PBEsol predicts that (303̄4)[12̄10] symmetric tilt grain boundary in hcp Hf (remark: not checked against measurements) has a work of separation of 3.39 J/m².